First-principles data

Compound	Symmetry	Case	Theory	Remark	Result
trigonal ordered W0.5Mo0.5N	P-3m1	-1% uniaxial deformation along [0001]	optB88-vdW	-	DOS within ~0.2 eV of EF 0.456 states/eV per atom; Fermi velocity averaged over the Fermi surface 7.065 10⁵ m/s; total energy per atom referenced to zero strain 2.039 meV/atom; tension-positive uniaxial stress -6.134 GPa
monoclinic ordered Hf0.6Zr0.4C	C2/m	-	DFT (r2SCAN)	-	DOS within ~0.2 eV of EF 0.124 states/eV per atom
VTi2ZrN4	P2/m	+1% biaxial strain in the (010) plane	DFT-PBE	-	DOS within ~0.2 eV of EF 0.398 states/eV per atom; spin polarization near EF -6.13 %; largest single-site spin moment (m_max) 1.383 Bohr magnetons
orthorhombic PdPtSn2	Pmn21	strained +4.5% in shear between [010] and [100]	revPBE	-	DOS within ~0.2 eV of EF 0.285 states/eV per atom; total energy per atom referenced to zero strain 8.944 meV/atom; shear stress 3.025 GPa
Hf2ZrTiN4	P2/m	+2% biaxial strain in the (001) plane, other dimensions held	optB88-vdW	-	DOS within ~0.2 eV of EF 0.409 states/eV per atom
rhombohedral Co3CrSi4	R3	-	DFT-PBEsol	-	DOS within ~0.2 eV of EF 0.874 states/eV per atom; spin polarization near EF -7.59 %; largest single-site spin moment (m_max) 0.183 Bohr magnetons
orthorhombic In3Lu2Sn3	Pmm2	-	DFT (LDA)	-	DOS within ~0.2 eV of EF 0.515 states/eV per atom
NaCl-type AsSc	-	-	DFT-PBE	-	DOS within ~0.2 eV of EF 0.135 states/eV per atom; VRH shear modulus G 52.66 GPa; Young's modulus (Voigt–Reuss–Hill average) 131.2 GPa; single-crystal elastic constant C11 192.4 GPa; single-crystal elastic constant C12 33.06 GPa; single-crystal elastic constant C44 39.67 GPa
orthorhombic BCoFe	Ima2	-	DFT (LDA)	doubtful	DOS within ~0.2 eV of EF 0.807 states/eV per atom
trigonal AlIn2P2Sb	P3m1	-	DFT-PBE	-	DOS within ~0.2 eV of EF 0.049 states/eV per atom
rhombohedral Nb2Ru3	R-3m	-	DFT-PBE	-	DOS within ~0.2 eV of EF 1.147 states/eV per atom
orthorhombic CSi2Sn	Pmm2	P = 12 GPa	DFT-PBEsol	-	DOS within ~0.2 eV of EF 0.232 states/eV per atom; Fermi velocity averaged over the Fermi surface 8.929 10⁵ m/s
tetragonal ordered AlP0.5Sb0.5	P4/mmm	P = 1.5 GPa	optB88-vdW	-	DOS within ~0.2 eV of EF 0.544 states/eV per atom
rhombohedral IrPd	R-3m	biaxially strained by -1.2% in the (0001) plane	DFT-PBE	-	DOS within ~0.2 eV of EF 1.314 states/eV per atom; Fermi velocity averaged over the Fermi surface 3.847 10⁵ m/s; total energy per atom referenced to zero strain 7.431 meV/atom; average in-plane stress (σxx + σyy)/2 (tensile > 0) -6.846 GPa
TiMoS5	Pm	on the lattice of HfMoS5	DFT-PBE	doubtful	DOS within ~0.2 eV of EF 0.398 states/eV per atom
Si5C4Ge	P3m1	-	rVV10	-	DOS within ~0.2 eV of EF 0.180 states/eV per atom
CsCl-type RuSi	Pm-3m	-	AM05+SOC	-	DOS within ~0.2 eV of EF 0.113 states/eV per atom
rhombohedral KS2Ti	R-3m	(11-20) plane strained biaxially by +3%, remaining dimensions unchanged	DFT-PBEsol	-	DOS within ~0.2 eV of EF 0.445 states/eV per atom; Fermi velocity averaged over the Fermi surface 1.724 10⁵ m/s; spin polarization near EF 73.37 %; largest single-site spin moment (m_max) 0.877 Bohr magnetons
orthorhombic Ag5InSn2	Pmm2	P = 1 GPa	DFT-PBE	-	DOS within ~0.2 eV of EF 0.286 states/eV per atom
cubic Ag2LiTi	Fm-3m	-	DFT-PBE	-	DOS within ~0.2 eV of EF 0.990 states/eV per atom; Fermi velocity averaged over the Fermi surface 2.967 10⁵ m/s
cubic LaO6Sr2Zr	Fm-3m	-	PW91	-	DOS within ~0.2 eV of EF 0.693 states/eV per atom
orthorhombic MnNi2Zr	Amm2	-	DFT-PBEsol	-	DOS within ~0.2 eV of EF 0.778 states/eV per atom; Fermi velocity averaged over the Fermi surface 2.567 10⁵ m/s; spin polarization near EF -8.97 %; largest single-site spin moment (m_max) 3.389 Bohr magnetons
cubic ordered Ta0.25Nb0.75	Fm-3m	biaxially strained by +1% in the (001) plane	DFT (LDA)	-	DOS within ~0.2 eV of EF 1.469 states/eV per atom; Fermi velocity averaged over the Fermi surface 5.277 10⁵ m/s
monoclinic C2TaTi	C2/m	-	DFT (r2SCAN)	-	DOS within ~0.2 eV of EF 0.274 states/eV per atom